PET-OMAD-S+D3(BJ) (machine-learned potential) gives monoclinic ZrSSe (P2_1/m, monoclinic) ((100)-plane biaxial strain: +1.5%) an energy relative to the unstrained structure of 4.055 meV atom⁻¹ and a ⟨σ_∥⟩ (tension positive) of 1.988 GPa.
GGA-PBEsol gives Nb8AgPd3 (C2/m) a polycrystalline longitudinal sound velocity of 5.449 km/s, a v_t (polycrystal) of 2.721 km/s and a Debye temperature Θ_D from the average sound velocity of 356.7 K.
HSE06 predicts that wurtzite-derived Zn3MoN4 (biaxially strained by -3% in the (001) plane, cell otherwise fixed) has a computed E_gap of 3.28 eV.
PET-MAD-S 1.6 (machine-learned potential) predicts that rhombohedral Na2ZnSnCl6 (R3, rhombohedral) (remark: without LO-TO splitting) has a top zone-centre optical mode of 265 cm^-1.
MACE-MPA-0 (machine-learned potential) predicts that HfPtAg (I4mm) has a B_0 of 157 GPa.
r²SCAN+rVV10 predicts that α-GeS (ε_[001] = +0.8%, uniaxial) has a lowest zone-center optical phonon frequency (negative if imaginary) of 43.09 cm^-1.
vdW-DF3-opt1 gives hexagonal Mo4SnPN2 (P-6m2, hexagonal) an average DOS within approximately ±0.2 eV of the Fermi level of 0.473 states/eV per atom.
MACE-MPA-0 (machine-learned potential) predicts that tetragonal HfTiSi (P4/nmm, tetragonal) (+2.4% strain along [110], no Poisson relaxation) (remark: without LO-TO splitting) has a top zone-centre optical mode of 301 cm^-1.